First-principles data

At the harmonic transition-state theory on rev-vdW-DF2 level, the reaction MoO2Br2* → MoO2Br* + Br* on Mo(321) precovered with 10.8 H per nm² (1.11 nm² cell) (remark: this method missed its lab check on clean surfaces' barriers; the layer rearranges into a higher form than its reference, and a lower one may exist; may be too fast, as any rise to the separated fragments isn't counted) shows a log10 of the reactive sticking coefficient at 300 °C, neglecting site blocking by the layer of 0.0.
At the harmonic transition-state theory on r2SCAN+rVV10//rev-vdW-DF2 level, the dissociation of AlH(CH3)2* into AlH(CH3)* and CH3* on the Al/Rh-terminated RhAl(110) surface precovered with 15.8 Rh atoms per nm² (in-plane cell area 1.01 nm²) (remark: the same calculation in rev-vdW-DF2 missed its lab check on clean surfaces' barriers; the barrier may be far too high, as the top wasn't joined to the reactant; no saddle, as the path falls straight to the products) shows a log10 of the probability of reaction per surface impingement from the gas at 300 °C of 0.0.
At the harmonic transition-state theory on rev-vdW-DF2 level, the loss of one H atom from adsorbed (CH3)3CNH2 to the Ru(0001) surface, leaving CH3C(CH2)(CH3)NH2* and H*, at a chlorine precoverage of 5.9 atoms per nm² (in-plane cell area 1.02 nm²) (remark: this method missed its lab check on clean surfaces' barriers; any barrier to entering the layer is left out; may be too fast, as any rise to the separated fragments isn't counted) shows a log10 of the reactive sticking coefficient at 300 °C, neglecting site blocking by the layer of -1.9.
At the harmonic transition-state theory on optB88-vdW//rev-vdW-DF2 level, the reaction TiCpCl3* → TiCl3* + (Cp)* on Si-terminated C54-TiSi2(111) precovered with 17.6 Ti per nm² (1.36 nm² cell) (remark: the same calculation in rev-vdW-DF2 missed its lab check on clean surfaces' barriers; DFT didn't follow the whole path; may be too fast, as any rise to the separated fragments isn't counted) shows a log10 of the probability of reaction per surface impingement from the gas at 300 °C of 0.0.